LDA + Kubo-Greenwood on PBEsol geometries predicts that randomly placed Zn atoms on Ru sites in ruthenium (Ru) [P63/mmc, #194] (defect-to-lattice-site ratio 6.2:100, frozen ions, orientationally averaged) has a residual electrical resistivity of 36.1 uOhm cm and a concentration-normalised residual resistivity of the defects of 5.8 μΩ cm per % of sites.